Computed values

CuGa2RhS5 (Pm, No. 6) by r2SCAN+rVV10 → E_form -0.70 eV per atom
MgHf3Mo (P4/nmm, No. 129) by r2SCAN → magnetization M 0.00 μB/atom